Computed values

Zr4Ag (I4/m), (101)-oriented surface, 3.6 Å slab
functional: r2SCAN
remark: doubtful: it includes the strain energy of another functional's geometry
surface energy per unit area: 1.78 J/m^2

AgCu6In (P-6m2), Pd_Cu defect (site 1 of 2), 1 of 18 replaced
functional: HSE06
mean density of states in a window of roughly ±0.4 eV centred on EF: 0.214 states/eV per atom

MgO (Fm-3m), Co substituting for Mg, 1 in 27
functional: LDA+U
cell spin magnetic moment: 3.001 μB
maximum site-projected spin moment: 2.641 μB

Mn5Co2 (C2/c)
functional: r2SCAN
atomic volume: 10.2 A^3/atom

Rh5Al (Cmmm)
functional: r²SCAN+SOC
remark: doubtful: it includes the strain energy of another functional's geometry
formation energy: -0.32 eV per atom

LaRuSi2 (P2_1/m), (010)-oriented surface, 6.1 Å slab
functional: rev-vdW-DF2
remark: doubtful: it includes the strain energy of another functional's geometry
surface energy per unit area: 1.61 J/m^2

In5GaP6 (C2), neutral V_P defect (site 1 of 3), 36-atom simulation cell
functional: HSE06
remark: doubtful: the moment doesn't fit the electron count, so bands are partly filled on this k-mesh
computed width of the largest electronic gap close to EF: 0.621 eV
computed ε(lowest unoccupied) − ε(highest occupied): 0.000 eV
cell spin magnetic moment: 0.750 μB
maximum site-projected spin moment: 0.055 μB

GaAl3Sb4 (I-42m), Sn substituting for Sb, 1 in 20
functional: PBEsol
remark: doubtful
energy of substitution: 0.91 eV

Ti2In (P6_3/mmc)
functional: SevenNet-0 (machine-learned potential)
bulk modulus: 117 GPa

AlN (F-43m), Ni substituting for Al, 1 in 27
functional: r2SCAN
computed width of the largest electronic gap close to EF: 1.720 eV
computed ε(lowest unoccupied) − ε(highest occupied): 1.361 eV
experiment: undoped AlN (zincblende, F-43m): band gap 5.34 eV

TiRh8 (I4/mmm)
functional: PET-OMAD-S (machine-learned potential)
VRH shear modulus G: 153.6 GPa
Young's modulus E in the Hill approximation: 384.9 GPa
elastic stiffness coefficient c11: 488.2 GPa
elastic stiffness coefficient c12: 105.4 GPa
elastic stiffness coefficient c13: 186.3 GPa
elastic stiffness coefficient c33: 402.0 GPa

HfGe2 (P6_222), (0001)-oriented surface, 16.3 Å slab
functional: r2SCAN
remark: doubtful
mean density of states in a window of roughly ±0.2 eV centred on EF: 0.427 states/eV per atom

MnWN2 (P63/mmc), neutral Mn vacancy, 32-atom cell
functional: PBEsol
mean radial displacement of the defect's first coordination shell (positive outward): 0.044 Å
displacement d_max of the most displaced host atom: 0.096 Å

Ca6PdAu5 (Cmmm), (010)-oriented surface, 7.5 Å slab
functional: r²SCAN+SOC
workfunction: 2.98 eV

chalcopyrite ZnSnAs2 (I-42d), Si_As defect, 1 of 16 replaced
functional: MACE-MPA-0 (machine-learned potential)
energy of substitution: 1.03 eV

CdGa4Sb4Se (Cm), S_Sb defect (site 2 of 4), 1 of 12 replaced
functional: r2SCAN
energy of substitution: 0.20 eV

Na4In4As3P (P1)
functional: LDA
remark: doubtful: it includes the strain energy of another functional's geometry
energy of mixing ΔE_mix (reference states: NaInP and NaInAs, both in space group C2/m): 0.936 meV/atom

Au5Al (P-62m), (10-10) surface, 12.9 Å film
functional: HSE12s
mean density of states in a window of roughly ±0.2 eV centred on EF: 0.273 states/eV per atom

Ca2SCl2 (R-3m), isolated sheet, number of layers: 3
functional: PBEsol+D3(BJ)
electron affinity (EA): 3.45 eV

HfTiSe4 (P-3m1), Nb_Hf defect, 1 of 6 replaced
functional: rVV10
mean density of states in a window of roughly ±0.4 eV centred on EF: 0.382 states/eV per atom

TaW4Mo (P2_1/m), neutral W_Mo defect, 24-atom simulation cell
functional: PBEsol
mean density of states in a window of roughly ±0.4 eV centred on EF: 0.413 states/eV per atom

Ga4TeSe2S (P2/m)
functional: rev-vdW-DF2
electron effective mass: 0.11 mₑ

GaAl2Sb3 (Cc), (010)-oriented surface, 6.5 Å slab
functional: HISS+SOC
computed Eg (direct): 0.861 eV

Nb2MoGa2 (P4/mbm)
functional: PBEsol
bulk modulus: 196 GPa